With PBEsol ΔSCF on r2SCAN+rVV10 geometries, we obtain for a Hf atom (bonded to 4 Cl, and to 3 O of the surface) of intact adsorbed HfCl4 on hydroxylated m-HfO2(001) at a bridging OH coverage of 7.6 nm⁻² (adsorbed at an areal density of 0.95/nm²) (remark: not checked against measurements; partly dissociated, with a bond stretched by over 18%; less sure for a transition metal in a compound) a core-level Hf 4f7/2 binding-energy shift (relative to Hf bonded to 4 Cl in gaseous HfCl4) of -2.36 eV.